Compound	System	Functional	Remark	Result
hydroxylated monoclinic HfO$_2$(-111) surface with 2.3 terminal and 2.3 bridging OH groups per nm²	reaction C3H9OSi* + H* → C3H10OSi at a full inhibitor layer of (dimethylamino)trimethylsilane (bound by SiMe3(NMe2) + H* → SiC3H9* + C2H7N; 3.1 per nm²), 1.31 nm² of surface per supercell	transition-state theory on rev-vdW-DF2//r²SCAN+rVV10	r2SCAN+rVV10 missed its lab check on layers' densities and losses; a lower path may exist; the loss may only thin the layer	log10 of the net turnover frequency in s⁻¹ at 150 °C, neglecting competing reactions 0.5; log10 of the net turnover frequency in s⁻¹ at 250 °C, neglecting competing reactions 4.1; log10 of the net turnover frequency in s⁻¹ at 350 °C, neglecting competing reactions 6.4; log10 of the net turnover frequency in s⁻¹ at 450 °C, neglecting competing reactions 7.8
pristine Ru(0001)	reaction Ru(tmm)(CO)3 → Ru(tmm)(CO)2* + CO* (Ru(tmm)(CO)3 = tricarbonyl(trimethylenemethane)ruthenium) at a full inhibitor layer of dichlorodimethylsilane (bound by SiMe2Cl2 → SiC2H5Cl2* + ½ H2; 2.5 per nm²), lateral cell area 1.57 nm², under 10 Pa of gas	transition-state theory on r²SCAN+rVV10	not checked against measurements; from a constrained structure, not a true saddle; the inhibitors move aside, over an unknown barrier; the top may be a constrained point on the way into the layer; the top may be too high; with estimated vibrations	log10 of the net turnover frequency in s⁻¹ at 150 °C, neglecting competing reactions 4.2
clean (100)-oriented TiN surface	reaction [C2H5O]* + HfCl4 → Cl* + [C2H5O]HfCl3 at a full inhibitor layer of ethanol (bound by EtOH → C2H5O* + ½ H2; 6.7 per nm²), lateral cell area 1.78 nm², under 10 Pa of gas	transition-state theory on r²SCAN+rVV10	not checked against measurements; from a constrained structure, not a true saddle; in the adsorbed product the ligand only bridges to the surface; the constraint may raise the top; with estimated vibrations	log10 of the net turnover frequency in s⁻¹ at 150 °C, neglecting competing reactions -16.2; log10 of the net turnover frequency in s⁻¹ at 250 °C, neglecting competing reactions -13.3; log10 of the net turnover frequency in s⁻¹ at 350 °C, neglecting competing reactions -11.3
pristine W(110)	reaction C5H7N2* + H2 → IMe + H* at a full inhibitor layer of 1,3-dimethylimidazol-2-ylidene (bound by IMe → C5H7N2* + ½ H2; 3.4 per nm²), lateral cell area 1.48 nm², under 10 Pa of gas	transition-state theory on optB88-vdW//r²SCAN+rVV10	r2SCAN+rVV10 missed its lab check on layers' densities and losses; the loss may only thin the layer; the saddle may be that of another motion	log10 of the net turnover frequency in s⁻¹ at 150 °C, neglecting competing reactions -10.8; log10 of the net turnover frequency in s⁻¹ at 250 °C, neglecting competing reactions -7.0; log10 of the net turnover frequency in s⁻¹ at 350 °C, neglecting competing reactions -4.5; log10 of the net turnover frequency in s⁻¹ at 450 °C, neglecting competing reactions -2.7
pristine Cu(111)	reaction Co(CO)3(NO) → Co(CO)3* + NO* at a full inhibitor layer of butanethiol (bound by BuSH → C4H9S* + ½ H2; 6.1 per nm²), less one molecule per cell,, lateral cell area 1.48 nm², under 10 Pa of gas	transition-state theory on rev-vdW-DF2//r²SCAN+rVV10	not checked against measurements; a higher saddle may lie on the way; no saddle was found; the product can fall back, so it assumes a further step that takes 1 s; the products lie above the transition state; with estimated vibrations	log10 of the net turnover frequency in s⁻¹ at 150 °C, neglecting competing reactions -29.4; log10 of the net turnover frequency in s⁻¹ at 250 °C, neglecting competing reactions -26.3; log10 of the net turnover frequency in s⁻¹ at 350 °C, neglecting competing reactions -24.1
amorphous SiO2 with 4.1 OH per nm², carrying the product of O-H* + Ru(EtCp)(NC4H4) → O-Ru(EtCp)* + pyrrole	reaction Ru(EtCp)* + H2 → RuH(EtCp)* + H* (with that H on an atom that held the fragment), 1.45 nm² cell, gas at 10 Pa	transition-state theory on HSE06-D3(BJ)//r²SCAN+rVV10	not checked against measurements; no saddle was found; one patch of a glass that a learned potential made; the precursor's own reaction is doubtful; the product can fall back, so it assumes a further step that takes 1 s; the slab has a lower form	log10 of the net turnover frequency in s⁻¹ at 150 °C, neglecting competing reactions -16.4; log10 of the net turnover frequency in s⁻¹ at 250 °C, neglecting competing reactions -15.3; log10 of the net turnover frequency in s⁻¹ at 350 °C, neglecting competing reactions -14.5; log10 of the net turnover frequency in s⁻¹ at 450 °C, neglecting competing reactions -14.0
Si(100)-(2×1), with one H on each dimer atom, carrying the product of Si-H* + Ru(EtCp)(dmpd) → Si-Ru(EtCp)* + Hdmpd	reaction Ru(EtCp)* + H2 → RuH* + EtCpH, 1.18 nm² cell, gas at 10 Pa	transition-state theory on HSE06-D3(BJ)//r²SCAN+rVV10	not checked against measurements; other bonds change too; the product can fall back, so it assumes a further step that takes 1 s; the reference surface relaxed to a lower form; the saddle may be that of another motion	log10 of the net turnover frequency in s⁻¹ at 150 °C, neglecting competing reactions -5.1; log10 of the net turnover frequency in s⁻¹ at 250 °C, neglecting competing reactions -4.1; log10 of the net turnover frequency in s⁻¹ at 350 °C, neglecting competing reactions -2.4; log10 of the net turnover frequency in s⁻¹ at 450 °C, neglecting competing reactions -0.5
bare Mo(110)	reaction MoF6 → MoF4* + F* + F* at a full inhibitor layer of trimethoxy(propyl)silane (bound by Si(nPr)(OMe)3 → SiC5H13O2* + CH2O* + ½ H2; 2.0 per nm²), less one molecule per cell,, 1.54 nm² cell, gas at 10 Pa	transition-state theory on optB88-vdW//r²SCAN+rVV10	not checked against measurements; an upper limit; its electronic state is in doubt; with estimated vibrations	log10 of the net turnover frequency in s⁻¹ at 250 °C, neglecting competing reactions 4.2; log10 of the net turnover frequency in s⁻¹ at 400 °C, neglecting competing reactions 4.1; log10 of the net turnover frequency in s⁻¹ at 550 °C, neglecting competing reactions 4.1